Formula & Space group & Functional & Calculated electronic energy gap E$_g$ in the G0W0 approximation [eV] \\
\hline
Al$_2$Te$_5$ & C2/m, #12 & G0W0@r2SCAN & 1.60 \\
BiTa2O6F & Imma & G0W0@r2SCAN & 4.06 \\